Computed values

With hybrid DFT (HSE06), we obtain for NiCaSi2 in #166 a lowest optical phonon at the zone centre (negative if imaginary) of 131.2 cm⁻¹.
Calculations on ZrSnS2Se2 in Pm (at 6 GPa) with r2SCAN+D3(BJ) yield a theoretical band gap of 0.00 eV.